Calculated properties

With the study of doping limits (r2SCAN, against HSE06's band edges), we obtain for CuAu-I InAlAs2 an n-type dopability limit below the conduction-band minimum (CBM) of -0.48 eV and a lowest Fermi level attainable by p-type doping, referenced to the VBM of -0.38 eV.
With r2SCANh, we obtain for Ag15CuGa8B8O32 in I-4, no. 82 a calculated band gap with SOC of 0.58 eV, a theoretical density of 6.65 g/cm3 and a decomposition energy ΔE_d (compound minus competing phases) of 90 meV/atom.
Calculations on Cu2HfO3 in Cm with HSE06 yield a calculated band gap E_g of 3.11 eV.
Calculations on BiSbO3 in P21/c, no. 14 with r²SCAN yield a shear modulus of 27 GPa and a Young modulus of 65 GPa.
Calculations on Cu2AlBSe4 in I-4 with HSE06 yield a net magnetization of 0.00 μB per atom.
With r²SCAN, we obtain for AgIn2O4 in Fd-3m a site magnetic moment (max.) of 0.36 μB, a spontaneous magnetization of 0.12 T, a magnitude of the spin polarization at the Fermi level of 100 % and an energetic preference for ferromagnetism over the lowest-lying alternative ordering of 43 meV per magnetic atom.
With r²SCAN, we obtain for TlCrTeO6 in P-31c, no. 163 a shear modulus of 64 GPa and a Young modulus of 168 GPa.
Calculations on Pd30Rh6Te23 in P1, no. 1 with r²SCAN yield a theoretical density of 8.88 g/cm3, a decomposition energy ΔE_d (compound minus competing phases) of 49 meV/atom, a cohesive energy of 3.86 eV atom⁻¹ and a DOS at the Fermi level of 0.44 per eV per atom.
With r²SCAN, we obtain for Sc4Hf2C5 in P2/m (remark: the magnetic order is undecided) a net magnetization of 0.08 μB per atom.
With r2SCAN+rVV10, we obtain for CsVN2 in Fd-3m, no. 227 a formation energy per atom of -1.03 eV atom⁻¹.
Calculations on CaMgTe2 in I-42d with r2SCAN+rVV10 yield a theoretical density of 3.48 g/cm3, a decomposition energy ΔE_d (compound minus competing phases) of 180 meV/atom and a cohesive energy of 3.56 eV atom⁻¹.
Calculations on Na3SeS2 in P-62m, no. 189 with HSE06 yield a calculated smallest valence-to-conduction band separation at the same k-point of 2.13 eV and a calculated band gap with SOC of 1.04 eV.